First-principles data

r²SCAN ΔSCF on r²SCAN+rVV10 geometries gives a surface Ir atom (bonded to 9 Ir, and to O of the adsorbate; level with the adsorbate-free surface's top heavy atom) beside intact adsorbed iPrOH on clean Ir(111) surface (adsorbed at a surface density of 0.98 × 10¹⁴ per cm²) a core-level Ir 4f7/2 binding energy (from the Fermi level, calibrated to one measured line) of 60.65 eV, a core-level Ir 4f7/2 binding-energy shift (relative to the substrate's own line) of -0.16 eV, an initial-state part of the Ir 4f7/2 shift (relative to the substrate's own line) of -0.18 eV and a final-state (screening) part of the Ir 4f7/2 shift (relative to the substrate's own line) of 0.02 eV.